First-principles data

According to HISS, a Si3≡Si• dangling bond near the Al2O3/Si(001) interface (0.9 Å into the Si from interface 1, the upper (001) face of Si against Al2O3, total charge 0, reaction: Si-H + NH3 → Si-NH2 + H2) (remark: one path at one site in one model; an end point may not be fully relaxed; the path dips below its start; not checked against measurements) has a reaction energy (negative = exothermic) of -0.64 eV.

According to ωB97X-D3(BJ), the transition structure for OsO2(GeH3O)(OH) formation by gas-phase addition of GeH4 to OsO4 (singlet path) has a bond-breaking H···Ge distance of 1.68 Å, a Mayer bond order (MBO) of the H–Ge bond being broken of 0.62, a length of the developing hydrogen–oxygen bond of 1.40 Å, a Mayer bond order of the incipient H···O bond of 0.27, a length of the developing germanium–oxygen bond of 2.42 Å and a Mayer bond order of the incipient Ge···O bond of 0.25.

At the LAK on r²SCAN geometries level, CdSe:Cl (wurtzite, P6₃mc) with Cl replacing 1.39% of the Se atoms (2.4×10²⁰ cm⁻³) (periodic array of neutral dopants, at the undoped r2SCAN+rVV10 lattice, no spin-orbit coupling) (remark: not checked against measurements) shows a Fermi energy measured from the bottom of the conduction band for rigid filling of the undoped host bands with as many electrons of 0.740 eV and a rigid-band density of states at the Fermi level of the undoped host at the same electron concentration of 6.9e+20 per eV per cm³.

According to DFT-r2SCAN, an O atom (neighbours Ga at 1.86 Å (which has 4 O), Zn at 1.89 Å (4 O), Zn at 2.02 Å (4 O); 3.76 Å from the defect) at an O vacancy holding one H (charge -1; as H on metal; the missing O was bonded to 2 In and 1 Ga; nearest metals Ga at 2.0 Å, In at 2.4 Å, In at 2.4 Å, Zn at 3.1 Å and Ga at 3.1 Å) in amorphous indium gallium zinc oxide with an atomic ratio of In:Ga:Zn = 2:1:3 (remark: such values missed their lab check; a learned potential made the glass; it may ionize in a larger cell; metals trap two of the electrons, and in HSE06 such forms are almost never as stable as charge +1; includes a lasting rearrangement of the glass; the sign means little, as η is near 1) has a ¹⁷O quadrupolar coupling constant C_Q of 2.94 MHz and an asymmetry parameter η of the electric field gradient tensor of 0.95.

At the ωB97M-V//ωB97X-D3(BJ) level, the ligand exchange Co(acac)2 + BCl3 → Co(acac)Cl + BCl2OC(CH3)(CHC(CH3)(O)) in the gas phase (acac: acetylacetonate) (remark: not checked against measurements) shows a relative enthalpy of the transition state at 298 K, quartet path, step 1/2, versus separated reactants of -30.6 kJ mol⁻¹.

At the r²SCAN+rVV10//rev-vdW-DF2 level, the reaction Si2H6* → 2 SiH3* on Co/Si-terminated CoSi(100) precovered with 3.4 CH2CHCH2 per nm² (1.17 nm² cell) (remark: not checked against measurements; the layer rearranges into a higher form than its reference, and a lower one may exist; an adsorbed state may be short-lived; it may split as it lands; the slab's lower magnetic state isn't used) shows a reaction energy E_rxn, non-interacting separate adsorbates of -0.19 eV.

According to DFT-r2SCAN, an O atom (neighbours Zn at 2.02 Å (which has 4 O), In at 2.10 Å (5 O), In at 2.14 Å (4 O), In at 2.19 Å (6 O)) in a-In-Zn-O (cation ratio In:Zn = 2:1) (defect-free, quenched sample 6) (remark: not checked against measurements; a learned potential made the glass) has an O 1s XPS binding energy shift (initial-state approximation) referenced to the mean of all O sites in the defect-free film of 0.41 eV.

At the DFT-r2SCAN level, TiSi2 (Cmcm) (C49 structure, axes a < c < b, in tension along [001], other stresses relaxed) (remark: not checked against measurements; in r2SCAN an instability sets in before the peak) shows an engineering strain corresponding to the ideal tensile strength of 20 %.

According to DFT-HSE06, strontium on the hafnium site in monoclinic HfO2 (P21/c) (remark: a further charge may be stable) has a lowest stable charge state q of -2 e.

At the rev-vdW-DF2 level, the band of the Ru-C stretch of CH bonded to two C, Pt and Ru (mixed with the skeletal bend at CH bonded to two C, Pt and Ru; 2 modes per cell) at the reacting site after the step Pt(MeCp)Me3 → C9H15Pt* + H* (Pt(MeCp)Me3 dissociates at a C-H bond of the ring's methyl) on pristine Ru(0001) slab (1.0 nm² cell) (remark: the product may have lower forms) shows an average interatomic distance in the bonds that stretch of 2.244 Å.

According to r²SCAN+rVV10//rev-vdW-DF2, N2 adsorbed on Mo(110) precovered with 1.1 PhMe per nm² (1.75 nm² cell) (remark: the same calculation in rev-vdW-DF2 missed its lab check on clean surfaces) has an adsorption energy (negative values indicate binding) of -1.83 eV.

According to DFT-r2SCAN, Mg transport along the Σ11 (113)/[1-10] symmetric tilt grain boundary in face-centred cubic Rh (remark: this method missed its lab check) has an activation energy for diffusion along [1-10] (including any defect formation energy) of 2.42 eV, an activation energy for diffusion along [33-2] (including any defect formation energy) of 3.24 eV, an activation energy in the easiest direction minus the bulk value of -1.18 eV and an E_a,gb(min) − E_a,bulk + ΔE_seg of -1.38 eV.

According to HSE06 + one-dimensional multiphonon theory, a ruthenium interstitial in 4H-SiC (net spin 1 μB at charge +1 and 0 μB at charge 0, in a metastable form at charge 0) (remark: one charge is never the lowest (negative U); a lower electronic state was found; the carrier changes its orbital on the way; from an extrapolated curve; such values missed their lab check badly, and real capture can be far faster) has a direct MPE electron capture cross section at 450 K (initial charge +1) of 2.8e-14 cm².

At the RPBE//r²SCAN+rVV10 level, the reaction Zn(C2H5)2(g) + H* → ZnC2H5* + C2H6(g) (exchange with a surface group; the molecule's C atom bonds to the surface group's H atom, and the rest of the molecule stays on the surface) at a surface N atom on H-covered GaN(000-1) (H on three top atoms in four, 1.05 nm² cell) (remark: not checked against measurements) shows a pre-reaction adsorption energy, negative when bound of 0.06 eV, an E(separated products) − E(separated reactants) of -0.26 eV, a pre-desorption reaction energy, from separated reactants to adsorbed products of -0.06 eV and an energy required to desorb the gaseous product of -0.20 eV.

At the DFT-HSE06 level, the Al_Si defect near the polar-face SiO2/4H-SiC interface (1.4 Å into the 4H-SiC from interface 2, the C face, (000-1), of 4H-SiC against SiO2, at a site bonded to 4 C) (remark: one site in one model) shows a net spin polarization N↑ − N↓ in charge state 0 of 1 μ_B, a nearest-neighbour distance of the Al atom (Al–C), q = 0 of 1.940 Å, an IAO-based partial atomic charge on Al at total charge 0 of 0.83 e and a highest Hirshfeld atomic spin density, on C, q = 0 of 0.34 μ_B.

At the rev-vdW-DF2 level, H2 on Ni-terminated δ-Ni2Si(100) (b < a < c setting) with 5.7 SiCl nm⁻² preadsorbed (1.05 nm² cell) (remark: this method missed its lab check on clean surfaces) shows an adsorption energy (negative values indicate binding) of -0.34 eV and a ΔΔE_ads vs. clean surface (positive = weaker binding) of 0.24 eV.